DFT results

r2SCAN+SOC gives orthorhombic KCuS in Pnma, no. 62 (remark: doubtful) a directional harmonic mean hole mass ⟨1/mh*⟩⁻¹ of 0.983 m_0. PBEsol predicts that MgCdZnTe3 in P1 has a directional harmonic mean hole mass ⟨1/mh*⟩⁻¹ of 0.244 m_0, a G_VRH of 15.57 GPa, an E_VRH of 41.56 GPa, a ν_VRH of 0.335 and an aggregate compressional wave velocity VP of 3.505 km/s. MS-PBEl gives rhombohedral LaScCS in R3m, no. 160 a directional harmonic mean hole mass ⟨1/mh*⟩⁻¹ of 0.497 m_0. EV93 gives trigonal YAlPAs in P3m1, no. 156 a directional harmonic mean hole mass ⟨1/mh*⟩⁻¹ of 1.712 m_0. optB86b-vdW predicts that trigonal K₂NaTa₃O₉ in P3̄m1, no. 164 (remark: doubtful) has a directional harmonic mean hole mass ⟨1/mh*⟩⁻¹ of 1.526 m_0. PBEsol gives RbMgInCl6 in P312 (remark: doubtful) a directional harmonic mean hole mass ⟨1/mh*⟩⁻¹ of 2.274 m_0. HSE06 gives triclinic InPS₂Se₂ in P1, no. 1 (remark: doubtful) a directional harmonic mean hole mass ⟨1/mh*⟩⁻¹ of 0.805 m_0. PBEsol gives rhombohedral ordered Mg₀.₂Hg₀.₂Zn₀.₆S in R3m, no. 160 a directional harmonic mean hole mass ⟨1/mh*⟩⁻¹ of 0.453 m_0, a G_VRH of 24.98 GPa, an E_VRH of 66.84 GPa, an elastic stiffness coefficient c11 of 106.2 GPa and an elastic stiffness coefficient c12 of 49.11 GPa. r²SCAN gives tetragonal Ca₂AsCl in P4/mmm, no. 123 a directional harmonic mean hole mass ⟨1/mh*⟩⁻¹ of 0.203 m_0. HSE06+D3(BJ) gives BiSb3Te4I4 in P3m1 a directional harmonic mean hole mass ⟨1/mh*⟩⁻¹ of 0.614 m_0, a G_VRH of 17.15 GPa, an E_VRH of 42.71 GPa, an elastic stiffness coefficient c11 of 61.22 GPa, an elastic stiffness coefficient c12 of 15.90 GPa and an elastic stiffness coefficient c13 of 15.85 GPa. BEEF-vdW predicts that rhombohedral strontium carbonate in R3m, no. 160 has a directional harmonic mean hole mass ⟨1/mh*⟩⁻¹ of 2.093 m_0, a G_VRH of 27.47 GPa, an E_VRH of 69.03 GPa, an elastic stiffness coefficient c11 of 125.9 GPa and an elastic stiffness coefficient c12 of 38.59 GPa. When SrCO3 (strontianite (aragonite type), Pnma) is measured, the shear modulus is 32 GPa (single crystal, 298 K, from single-crystal stiffnesses, Brillouin spectroscopy). PBEsol predicts that hexagonal RbAgS in P6₃/mmc, no. 194 (remark: doubtful: the gap is so narrow that the bands may be inverted) has a directional harmonic mean hole mass ⟨1/mh*⟩⁻¹ of 0.130 m_0. rVV10 gives Ni2GeO6 in C2/m a directional harmonic mean hole mass ⟨1/mh*⟩⁻¹ of 2.466 m_0, a G_VRH of 45.37 GPa, an E_VRH of 114.2 GPa and a ν_VRH of 0.259. PBEsol predicts that monoclinic GaAl₂NP₂ in Cm, no. 8 has a directional harmonic mean hole mass ⟨1/mh*⟩⁻¹ of 0.469 m_0, a G_VRH of 59.80 GPa, an E_VRH of 151.8 GPa, a ν_VRH of 0.269 and an empirical-model Hv of 9.030 GPa. r²SCAN gives orthorhombic NaAuS in Cmcm, no. 63 a directional harmonic mean hole mass ⟨1/mh*⟩⁻¹ of 0.789 m_0. BEEF-vdW predicts that langasite-type Ca₃Al₃Si₂TaO₁₄ (remark: doubtful) has a directional harmonic mean hole mass ⟨1/mh*⟩⁻¹ of 3.228 m_0.